Compound, Space group, System, Theory, Remark, Result
SrHSBr, "P6_3mc, no. 186", -, HSE12s, -, calculated smallest direct gap 5.206 eV
SnPtSe4, "C2/m, no. 12", "2D sheet, 1 ML", optB88-vdW, -, ionization potential 5.6 eV
La2Pt4Ga3Si, "C222, no. 21", "neutral Ga vacancy (5-fold site), 30-atom supercell, elemental reference states", WC, doubtful: it includes the strain energy of another functional's geometry, formation energy 2.4 eV
vanadium aluminum carbide MAX phase, -, "Hf substitutional on vanadium, 1 out of 16", BLYP, doubtful: it includes the strain energy of another functional's geometry, substitution energy 0.2 eV
In7As3Sb4, "C2/m, no. 12", "Sn substitutional on In (next to 1 As and 5 Sb), 1 out of 21", r²SCAN, -, lattice constant a 13.74 Å; lattice constant b 4.153 Å; lattice constant c 12.79 Å; mean distance from the doped site to its 6 nearest neighbours 2.995 Å; change in volume per atom 0.186 %
AgAuCuSn, "P3m1, no. 156", "(11-20) slab, film thickness 8.4 Å", PBEsol, -, work function 4.5 eV
Ba2UZnO6, "Fm-3m, no. 225", "Sr substitutional on Ba, 1 out of 8", PET-MAD-S 1.6 (machine-learned potential), -, substitution energy 0.3 eV
AgCu2Al4, "I4mm, no. 107", "(100) slab, film thickness 6.9 Å", HSEsol, -, calculated band gap 0.0 eV
Hg2Zn3S4Se, "I-4m2, no. 119", -, PET-OMat-S (machine-learned potential), -, formation energy -0.5 eV/atom
Ga3PAsSb, "P3m1, no. 156", "neutral As vacancy (site 1 of 2), 36-atom supercell, elemental reference states", N12, doubtful: it includes the strain energy of another functional's geometry, formation energy 3.2 eV
WGaSe4, "C2/m, no. 12", -, PBEsol, -, bulk modulus 66 GPa
Sc3CoRh2Pt6, "C2/m, no. 12", -, HSE06, doubtful, volume 15 Å³/atom
2H-niobium disulfide, "P6_3/mmc, no. 194", "In substitutional on Nb, 1 out of 8", PBEsol+DMFT, -, largest lasting moment of a d shell in the paramagnet 0.249 μB; largest instantaneous moment of a d shell 1.697 μB
KFeMo2O8, "P-3m1, no. 164", -, HSE06, -, largest spin moment on one atom 4.218 μB
Ta17NiB12, "Amm2, no. 38", -, r²SCAN, -, density of states within about 0.4 eV of the Fermi level 0.344 states/eV per atom
HfTi3N4Se2, "Cm, no. 8", -, r²SCAN, -, mean distance from Ti to its 4 nearest neighbours 2.017 Å; mean distance from Hf to its 4 nearest neighbours 2.124 Å